Calculated properties

We ran r²SCAN on an O atom (bonded to 2 Ga and 1 Zn; 2.77 Å from the defect) at an O vacancy (charge 0; the missing O was bonded to 3 In and 1 Ga; nearest metals In at 1.7 Å, In at 2.2 Å, Ga at 2.2 Å, In at 2.3 Å and Ga at 3.5 Å) in glassy InGaZnO4 (remark: such values missed their lab check; a learned potential made the glass; it may ionize in a larger cell) and found that its C_Q (e²qQ/h) of ¹⁷O is 4.59 MHz and its EFG tensor asymmetry is 0.55.